DFT results

C₅N₄ (space group R3c), +3% equibiaxial strain in (112̄0)
functional: PBEsol+D3(BJ)
remark: doubtful
harmonic average of the effective mass of holes over crystal directions: 3.515 m_e

CrFCl₂ (space group Immm), (001) plane strained biaxially by +2%, remaining dimensions unchanged
functional: rev-vdW-DF2
harmonic average of the effective mass of holes over crystal directions: 3.490 m_e
maximum site-projected spin moment: 2.840 μB
energy difference ΔE with respect to the unstrained lattice: 7.014 meV atom⁻¹
mean in-plane stress σ∥ (positive = tensile): 3.249 GPa

Zn2OCl2 (space group Fddd), +1.5% uniaxial strain along [001]
functional: LDA
harmonic average of the effective mass of holes over crystal directions: 1.450 m_e

Zn₂HgMgS₃Se (space group Cm)
functional: r2SCAN
harmonic average of the effective mass of holes over crystal directions: 0.392 m_e

C₄H₂₁NO₆ (space group P2₁/m), under 1 GPa pressure
functional: LDA
remark: doubtful: the cell isn't fully relaxed
harmonic average of the effective mass of holes over crystal directions: 4.768 m_e

Ruddlesden-Popper barium orthostannate (space group I4/mmm), uniaxial strain ε = +1% along [110]
functional: LDA
remark: doubtful
harmonic average of the effective mass of holes over crystal directions: 1.841 m_e

Sn2ZrPbO6 (space group P4mm), at 2.5 GPa
functional: LDA
harmonic average of the effective mass of holes over crystal directions: 0.758 m_e

magnesium zinc fluoride (MgZn₂F₆) (space group P3̄1m)
functional: LDA
harmonic average of the effective mass of holes over crystal directions: 1.908 m_e

B7NP6 (space group I-4m2)
functional: GFN1-xTB (tight binding)
harmonic average of the effective mass of holes over crystal directions: 0.297 m_e
shear modulus (VRH average): 131.2 GPa
Hill Young's modulus EH: 315.3 GPa
C11: 380.7 GPa
C12: 43.45 GPa

C₁₄H₁₂O₈S₄ (space group P1̄), uniaxial strain ε = +2.4% along [100]
functional: r2SCAN
harmonic average of the effective mass of holes over crystal directions: 2.249 m_e

zirconium platinum nickel germanide (Zr₃Pt₂NiGe₃) (space group P3m1)
functional: PBEsol
harmonic average of the effective mass of holes over crystal directions: 0.533 m_e

BNH2 (space group P43212)
functional: r²SCAN+D3(BJ)
harmonic average of the effective mass of holes over crystal directions: 5.024 m_e

Cs2Hg2Br2I3Cl (space group Pm), -0.8% uniaxial strain along [001]
functional: SOGGA
remark: doubtful
harmonic average of the effective mass of holes over crystal directions: 2.053 m_e

NbSeSH (space group R3m), uniaxial strain ε = -4.5% along [112̄0]
functional: AM05
harmonic average of the effective mass of holes over crystal directions: 0.724 m_e

C4H24Cl2N8NiO8S4 (space group P-1)
functional: r²SCAN+rVV10
remark: doubtful
harmonic average of the effective mass of holes over crystal directions: 5.856 m_e

Li6UO6 (space group R-3m), +3% biaxial strain in the (0001) plane, other dimensions held
functional: TASK
remark: doubtful
harmonic average of the effective mass of holes over crystal directions: 2.576 m_e

CdMgC₂N₄ (space group R3̄m)
functional: WC
harmonic average of the effective mass of holes over crystal directions: 1.230 m_e

carbon dioxide (space group Pbcn)
functional: HSE06+D3
remark: doubtful
harmonic average of the effective mass of holes over crystal directions: 3.505 m_e

cubic perovskite potassium manganese chloride
functional: HISS
harmonic average of the effective mass of holes over crystal directions: 1.077 m_e
maximum site-projected spin moment: 4.611 μB
lab value: KMnCl3 (β, Pnma): ordered moment = 3.78 μB (for Mn, spiral magnetic structure)

AgK₅O₂Te (space group P4/mmm)
functional: PBEsol
harmonic average of the effective mass of holes over crystal directions: 1.795 m_e
shear modulus (VRH average): 11.28 GPa
Hill Young's modulus EH: 29.27 GPa
C11: 43.98 GPa
C12: 8.75 GPa

C₆H₈B₂Te₄ (space group P1̄), under 0.5 GPa pressure
functional: r²SCAN+D3(BJ)
harmonic average of the effective mass of holes over crystal directions: 1.251 m_e

HfTeSe4 (space group P2/m)
functional: TASK
harmonic average of the effective mass of holes over crystal directions: 0.341 m_e

KRb3Li4Te4 (space group I4mm)
functional: HSE06
remark: doubtful
harmonic average of the effective mass of holes over crystal directions: 0.792 m_e

strontium nickel hydride (Sr₂NiH₄) (space group I4/mmm)
functional: PBEsol
remark: doubtful
harmonic average of the effective mass of holes over crystal directions: 0.501 m_e

Nb₂Ag₂MgBaO₈ (space group P3̄)
functional: TM
remark: doubtful
harmonic average of the effective mass of holes over crystal directions: 3.341 m_e

sulfur (space group P1̄), under 1 GPa pressure
functional: rev-vdW-DF2
harmonic average of the effective mass of holes over crystal directions: 2.560 m_e

tungsten trioxide (space group P4̄2₁m), +1% equibiaxial strain in (110)
functional: LAK
remark: doubtful
harmonic average of the effective mass of holes over crystal directions: 1.675 m_e

CBr₂S₄ (space group Pna2₁)
functional: rVV10
harmonic average of the effective mass of holes over crystal directions: 1.915 m_e

potassium indium selenide (KInSe₂) (space group I4̄2d)
functional: MS2
harmonic average of the effective mass of holes over crystal directions: 0.708 m_e

AgCN (space group R3m)
functional: rVV10
harmonic average of the effective mass of holes over crystal directions: 1.429 m_e
C11: 19.53 GPa
C12: 9.38 GPa
C13: 16.59 GPa
C33: 392.2 GPa

Ba3CaO4 (space group Cmmm)
functional: LDA
harmonic average of the effective mass of holes over crystal directions: 0.872 m_e

scandium gallium oxide (ScGaO₃) (space group C2/c)
functional: SCAN
harmonic average of the effective mass of holes over crystal directions: 2.292 m_e